PET-MAD-S 1.6 (machine-learned potential) predicts that Au2CdSiTe4 (I-42m, no. 121) has a volume of 31 Å³ per atom. DFT (r2SCAN) predicts that Li2CeN2 (P-3m1) has a volume of 12 Å³ per atom. HSEsol+SOC gives Y3Sc2SiTe5 (C2/m) (+1.6% biaxial strain in the (010) plane, other dimensions held) a calculated band gap of 0.0 eV. PET-OMAD-S (machine-learned potential) predicts that TaNbRh6 (P4/mmm) has a shear modulus (Hill average) of 148.6 GPa, a Young's modulus (Hill average) of 374.1 GPa, an elastic constant C11 of 481.1 GPa, an elastic constant C12 of 109.6 GPa, an elastic constant C13 of 185.7 GPa and an elastic constant C33 of 402.4 GPa. HSE12s gives Co3CuNi2Ta2 (Cmmm, no. 65) a calculated band gap of 0.0 eV. DFT (r2SCAN) predicts that HfLaP2 (R-3m, no. 166) has a bulk modulus of 110 GPa. hybrid DFT (HSE06) gives Hg2IN (P6_3/mmc, no. 194) a calculated band gap of 1.5 eV. SCAN gives HfNb2O8Ti (P2/m, no. 10) (remark: doubtful: it includes the strain energy of another functional's geometry) an energy of formation of -3.1 eV per atom. DFT (r2SCAN) predicts that MgPd5Cd2 (I4/mmm) has a lattice constant a of 4.274 Å, a lattice constant c of 14.07 Å, a density of 10.09 g/cm³ and a mean distance to the nearest neighbour of 2.753 Å. MS1 predicts that L21 AlNbRu2 has a density of states within about 0.2 eV of the Fermi level of 0.040 states/eV per atom. In experiments on Cr2N (hexagonal, P-31m), the formation enthalpy is -125.5 kJ/mol (298 K). DFT (PBEsol) predicts that Cr2N (I41/amd) has an energy of formation of -0.4 eV per atom. MACE-MPA-0 (machine-learned potential) gives As4Ge2HgMg (I-4, no. 82) a bulk modulus of 52 GPa.